Calculated properties

With PBEsol + non-self-consistent spin-orbit coupling on rescaled r2SCAN geometries, we obtain for a self-supporting film (orientation (112), thickness 0.66 nm) of niobium phosphide [No. 109] (6-atomic-layer slab with inequivalent surfaces, ordered N overlayer adsorbed on the Nb-terminated top at a coverage of 3.4 atoms nm⁻², current in the [1-10] direction at 300 K) (remark: not checked against measurements; functionals differ widely on its moments; very sensitive to the Fermi level) a width-normalized ballistic conductance at ΔE<sub>F</sub> = -0.2 eV of 2.24 G₀/nm, a width-normalized ballistic conductance at ΔE<sub>F</sub> = -0.1 eV of 2.00 G₀/nm, a width-normalized ballistic conductance at ΔE<sub>F</sub> = +0.1 eV of 3.18 G₀/nm and a width-normalized ballistic conductance at ΔE<sub>F</sub> = +0.2 eV of 3.40 G₀/nm. With r2SCAN-D4/SMD//B3LYP-D4, we obtain for the oxidation of the Ge–Si linkage in the SiGe model compound Ge(OH)F<sub>2</sub>–SiH<sub>3</sub> with AcOOH in H2O (microsolvated by 3 additional H2O, c(etchant) = 1 mol/L, oxidation in multiple steps) (remark: this method missed its lab check; no saddle was found, so a constrained structure stands in for it) a Gibbs energy of the first transition state relative to the separated reactants (Si-O forms, Ge-Si breaks and 2 H transfers, 25 °C) of 32.5 kJ/mol. With a mean-field microkinetic model on optB88-vdW//rev-vdW-DF2 (worse than guessing on published processes), we obtain for Rh thermal ALD process [RhCl(CO)<sub>2</sub>]2/B<sub>2</sub>H<sub>6</sub> on Rh(100) (doses: 10 Pa for 2 s then 100 Pa for 10 s, with 5 s purges) (remark: this model missed its lab check; the model has no sink for the precursor's carbon, so any that stays limits growth; saturation is unsure, as dense layers rebuild the surface; unlimited, CVD-like growth from an endless supply of gas) a net Rh growth per cycle at 200 °C of 69 atoms/nm², a net Rh growth per cycle at 300 °C of 140 atoms/nm² and a net Rh growth per cycle at 400 °C of 1900 atoms/nm². Calculations on the reaction H2O(g) → O(surface) + H2(g) on ZrN(100) + 19.1 O/nm² (adsorbed on the bare surface) (cell area 0.84 nm²) with RPBE//r2SCAN+rVV10 (remark: not checked against measurements; a rebuilt layer, which a real surface needn't reach; the slab may be too thin) yield a mean energy change of the reaction on going from zero to this coverage of -0.68 eV. Calculations on one triplet O2 molecule in amorphous phase of ZrO<sub>2</sub> (at one cell's bottleneck, in a ring of 4 Zr and 4 O atoms, centred 1.69 Å from the nearest atom of the undisturbed glass, closest contact O to O 2.18 Å) with PBE0-D3(BJ) on r2SCAN+rVV10 geometries (remark: not checked against measurements; a learned potential made the glass; bonds of the glass change; the search can miss sites where the gas takes an electron or reacts; for the intact gas, which may also react with the glass; the gas is partly an ion, which semilocal DFT favours; some of the gas's spin passes to the glass; a lower path may be missing) yield a percolation barrier for permeation through the glass, measured from the free gas of 4.74 eV and an activation energy for diffusion, from the most stable site to the top of the easiest path through the glass of 3.67 eV. Calculations on CH<sub>3</sub>CH(CH<sub>3</sub>)OH(ad) → CH<sub>3</sub>C(CH<sub>3</sub>)OH(ad) + H(ad) on Cp/Ir(111) (Cp precoverage 1.9 × 10¹⁴ cm⁻²) (A = 1.61 nm²) with rev-vdW-DF2 (remark: the layer has a lower arrangement that the search missed) yield a C–H distance in the transition state, breaking bond of 1.64 Å, a modulus of the imaginary harmonic frequency of the transition structure on a rigid slab of 804 cm^-1, a transition-state net Bader charge of the adsorbate of 0.05 e and a ZPE correction to E<sub>a</sub>,fwd of -0.17 eV. With ωB97M-V/SMD//B3LYP-D4, we obtain for neutral Si–N hydrolysis of SiF<sub>3</sub>-NHSiH<sub>3</sub> (Si3N4 cluster model) in water (competing associative path, not the lowest found, 6 extra explicit waters, pure water) (remark: this method missed its lab check; rough, as a constrained structure stands in for a saddle; ωB97M-V's Si-N barriers are far below those from measured etch rates) a Gibbs free energy barrier at 25 °C (largest rise from the reactants or any preceding minimum) of 26.7 kJ/mol. With DFT-r2SCAN, we obtain for F on O's site next to N on O's site in ZrSiO4 [I41/amd] (in its lowest form at each charge) (remark: the supercell may bias an open shell's anisotropy; not checked against measurements) a lowest principal value of the elastic dipole tensor for q = +1, E<sub>F</sub> = E<sub>VBM</sub> (positive = expansive) of -0.1 eV, a P<sub>2</sub> (principal elastic dipole components ordered P<sub>1</sub> ≤ P<sub>2</sub> ≤ P<sub>3</sub>, positive = expansive), q = +1, E<sub>F</sub> = E<sub>VBM</sub> of 5.6 eV and a maximum eigenvalue of the elastic dipole tensor P<sub>ij</sub> for q = +1 and E<sub>F</sub> = E<sub>VBM</sub> (positive = expansive) of 10.4 eV. With r2SCAN on HSE06 geometries, we obtain for the (C<sub>N</sub> + Ge<sub>Al</sub>) complex in aluminum nitride (charge -1, spin 1/2, about Cs symmetry, nucleus: N with 3 Al at 1.85 to 1.87 Å and 1 Ge at 2.02 Å, 2.02 Å from the atom with the most spin, mean of 2 alike) (remark: this charge is never the stable one) a ¹⁴N NQCC of 1.24 MHz and a N↑ − N↓ in the atom's Voronoi cell of 0.142 electrons. Calculations on La<sub>Zr</sub> in zirconium disilicide [No. 63] (chemical-potential range limited by precipitation of the pure elements or by vacancies forming spontaneously, without other compounds as competing phases) with RPBE on r2SCAN geometries (remark: not checked against measurements) yield a heat of solution of bulk lanthanum at the Zr-rich limit of 1.46 eV and a heat of solution of bulk lanthanum at the Si-rich limit of -0.20 eV. Calculations on B<sub>i</sub> in BiSbTe<sub>3</sub> [No. 10] (ordered alloy) with r2SCAN+rVV10 with HSE06 band edges (remark: an unsure finite-size correction; a charge may not be stable; a lower state may be missing; spin-orbit coupling matters here, and is left out; this method missed its lab check) yield an E(3+/1+) - E<sub>VBM</sub> of 0.26 eV and an E<sub>CBM</sub> - E(3+/1+) of 0.35 eV. Calculations on the gas-phase reaction Mo(cyclo[CH2CHCHCHCHCHCH])(CO)2 + Si(OH)3(Si(OH)3) → Mo(cyclo[CH2CHCHCHCHCHCH])(Si(OH)3)2(CO)2 (second reactant: a molecular model of an oxygen vacancy, which is an Si-Si bond; surface modeled: silica) with ωB97M-V//ωB97X-D3(BJ) (remark: not checked against measurements) yield a ΔH<sub>rxn</sub> at 298 K of -171.8 kJ/mol, a Δ<sub>r</sub>G(100 °C, 1 bar) of -86.1 kJ/mol, a Δ<sub>r</sub>G(200 °C, 1 bar) of -63.1 kJ/mol, a Δ<sub>r</sub>G(300 °C, 1 bar) of -40.3 kJ/mol and a Δ<sub>r</sub>G(400 °C, 1 bar) of -17.6 kJ/mol. With rev-vdW-DF2, we obtain for the band of the C-O stretch of O bonded to C and Ru (the lower in wavenumber of 2 such; one mode per cell) at the reacting site after the step W(CO)6 → W(CO)5* + CO* on Ru(0001) with no preadsorbed species (simulation cell of 1.0 nm²) (remark: such values missed their lab check in r2SCAN+rVV10; the product may have lower forms) a harmonic normal-mode frequency of 1469 cm^-1. Calculations on Ti2N [P42/mnm] (anti-rutile-type structure, in shear on (010) along [001], other stresses relaxed) with DFT-r2SCAN yield a smallest titanium–nitrogen separation at maximum stress between atoms that were neighbours at zero strain of 1.99 Å and a maximum Ti–N bond length at peak stress (bonds as defined in the unstrained crystal) of 2.17 Å. Calculations on an added O atom (bonded to 1 O at 1.45 Å, 1 Ga at 1.87 Å and 1 Zn at 2.00 Å; 1.7 Å into the amorphous InGaZnO4 from the interface) at interstitial O (charge 0; 1.7 Å into the amorphous InGaZnO4 from the interface) in a stack of amorphous InGaZnO<sub>4</sub> with an amorphous SiO<sub>2</sub> overlayer with r2SCAN ΔSCF on HSE06 geometries (remark: atoms' shifts narrowly missed their lab check; one small model of the interface) yield an E<sub>B</sub> − ⟨E<sub>B</sub>⟩ for O 1s (average taken inside the amorphous InGaZnO<sub>4</sub> without the defect) of 2.08 eV. Calculations on Sr<sub>W</sub> in tungsten(VI) oxide [No. 14] with DFT-HSE06 yield a highest stable charge state of 4 e and a minimum stable charge state of -4 e. With DFT-HSE06, we obtain for the (S<sub>O</sub> + Va<sub>O</sub>) complex in monoclinic gallium(III) oxide (charge +1, spin 1/2, on the O site with 3 Ga at a mean 1.91 Å and the O site with 3 Ga at a mean 1.91 Å, about C1 symmetry, nucleus: S with 3 Ga at 2.19 to 2.37 Å, part of the defect, 2.78 Å from the atom with the most spin) (remark: this charge is never the stable one) a C<sub>Q</sub>(³³S) of 6.27 MHz, a η of 0.53, a N↑ − N↓ in the atom's Voronoi cell of 0.074 electrons, a s-orbital spin population in the atom's PAW sphere of 0.012 electrons, a site-projected net spin of p character (PAW sphere) of 0.037 electrons and a d-orbital spin population in the atom's PAW sphere of 0.003 electrons. With transition-state theory on r2SCAN+rVV10, we obtain for a single Pt adatom on Cu_1ML/Pt(111) (pseudomorphic) (remark: not checked against measurements; the program warned about an electronic state; the added element's arrangement is assumed; the prefactor is assumed, and may be tenfold off) an adatom-surface atom exchange rate per path at 25 °C of 2.6e+08 s⁻¹, an adatom-surface atom exchange rate per path at 100 °C of 2.5e+09 s⁻¹, an adatom-surface atom exchange rate per path at 250 °C of 3.5e+10 s⁻¹ and an adatom-surface atom exchange rate per path at 400 °C of 1.6e+11 s⁻¹. With optB88-vdW//rev-vdW-DF2, we obtain for the surface reaction NH<sub>3</sub>(ads) + I(ads) → NH<sub>2</sub>(ads) + HI(ads) on Si-terminated HfSi(210) (lattice parameters b < c < a) (remark: not checked against measurements) a reaction energy with each species adsorbed separately of 1.57 eV. With B3LYP-D4/C-PCM, we obtain for the second transition state in the aqueous oxidation of the Si-H bond of Si(SiH3)2F-H (a cluster model of silicon) by H2O2 with HCl (3 further explicit waters, etchant at 1 mol/L, its parts already together, multistep oxidation; at this point: H-O forms, Si-H breaks and O-O breaks) a Si–H distance to the leaving group of 1.553 Å and a modulus of the imaginary frequency ω<sub>i</sub> of 587 cm^-1. Calculations on the reaction Al(CH<sub>3</sub>)<sub>2</sub>Cl* → Al(CH<sub>3</sub>)Cl* + CH<sub>3</sub>* on the Al/Co termination of CoAl(110) precovered by PF<sub>3</sub> at 3.3 per nm² (A = 0.91 nm²) with optB88-vdW//rev-vdW-DF2 (remark: the same calculation in rev-vdW-DF2 missed its lab check on clean surfaces' barriers) yield an apparent activation barrier, referenced to the gas-phase reactant of -1.09 eV and a transition-state destabilization relative to the clean surface, both energies referenced to the gas (positive = less stable) of 0.19 eV. Calculations on the ligand transfer F* + CH3COCl → Cl* + CH3COF, which hands Cl to a top Zr atom (originally bonded to 6 F) on (100) crystal plane of beta-phase ZrF<sub>4</sub>, as a surface (cell area 1.54 nm²) with transition-state theory on r2SCAN+rVV10 (remark: this method missed its lab check on barriers; a higher saddle may lie on the way; a lower path may exist; the products lie above the transition state) yield a log10(rate/s⁻¹) per free site, from the gas at 1 Torr and 250 °C of 2.9, a log10(rate/s⁻¹) per free site, from the gas at 1 Torr and 350 °C of 2.5, a log10 of the kinetic constant in s⁻¹ for the adsorbed molecule passing over the barrier at 150 °C of 1.4, a log10 of the kinetic constant in s⁻¹ for the adsorbed molecule passing over the barrier at 250 °C of 3.7 and a log10 of the kinetic constant in s⁻¹ for the adsorbed molecule passing over the barrier at 350 °C of 5.2. With r2SCAN ΔSCF on r2SCAN+rVV10 geometries, we obtain for a C atom (in C5H7O2; bonded to H and 2 C) of reacted acetylacetone (enol) (split into C5H7O2 (on La) and H (on O)) on clean h-La<sub>2</sub>O<sub>3</sub>(0001) surface (adsorbed at an areal density of 0.83/nm²) (remark: not checked against measurements; other products may be lower; a little less sure, as it converged slowly) a chemical shift ΔE<sub>b</sub> of the C 1s photoelectron line, taking C attached to H and 2 other C in gaseous acetylacetone as zero of -1.10 eV and a final-state (screening) part of the C 1s shift (relative to C bonded to H and 2 C in gaseous Hacac) of -1.31 eV. With RPBE//rev-vdW-DF2, we obtain for the reaction SiH3CH3* → SiH2CH3* + H* on Co/Si-terminated CoSi(100) precovered with 8.5 Cl per nm² (1.17 nm² cell) (remark: the surface itself rearranges; the layer rearranges into a higher form than its reference, and a lower one may exist) an E<sub>TS</sub> − E(separately adsorbed products) of 0.62 eV.